1. monoclinic hafnium oxide (No. 14), tellurium incorporated on the oxygen sublattice, oxygen site having 4 hafnium neighbours, mean distance 2.20 Å, excess of spin-up over spin-down worth 0 μB at charge +4 and 1 μB at charge +3: r²SCAN + one-dimensional multiphonon theory with HSE06 coupling (remark: it has rearranged away from the named sites; one charge is never the lowest (negative U); an unsure charge correction; from an extrapolated curve; other routes probably dominate; such values missed their lab check badly, and real capture can be far faster) direct multiphonon capture cross-section at 300 K (electron capture at charge +4) 1.2e-16 cm²
2. 4H-silicon carbide (No. 186), molybdenum incorporated on the silicon sublattice, k configuration on the Si sublattice, M(q = +2) = 0 μ_B, M(q = +1) = 1 μ_B: HSE06 + one-dimensional multiphonon theory (remark: such values missed their lab check badly, and real capture can be far faster) direct multiphonon capture cross-section at 300 K (hole capture at charge +1) 2.9e-19 cm², direct multiphonon capture cross-section at 150 K (hole capture at charge +1) 4.9e-20 cm², direct multiphonon capture cross-section at 450 K (hole capture at charge +1) 6.8e-19 cm², direct multiphonon capture coefficient at 300 K (hole capture at charge +1) 2.7e-12 cm³/s, activation energy of the capture cross-section near 300 K (hole capture at charge +1) 0.06 eV
3. InGaZnO4 (P2/m), W on In's site, with its cations ordered, on the In site with 6 O neighbours at a mean 2.19 Å, net spin 1 μB at charge +2 and 2 μB at charge +1: HISS + one-dimensional multiphonon theory with HSE06 coupling (remark: other routes probably dominate; such values missed their lab check badly, and real capture can be far faster) direct multiphonon capture cross-section at 300 K (electron capture at charge +2) 2.2e-14 cm²
4. wurtzite GaN (P63mc), Tc on Ga's site, net spin 2 μB at charge +2 and 1 μB at charge +1: HISS + one-dimensional multiphonon theory with HSE06 coupling (remark: from an extrapolated curve; other routes probably dominate; depends on where the coupling is taken; such values missed their lab check badly, and real capture can be far faster) direct multiphonon capture cross-section at 300 K (electron capture at charge +2) 5.8e-24 cm²